Calculated properties

LDA (VWN) predicts that SrAg2Si2 in I4/mmm (on the lattice of SrAg2Zn2) has a density of states within about 0.2 eV of the Fermi level of 0.348 states/eV per atom.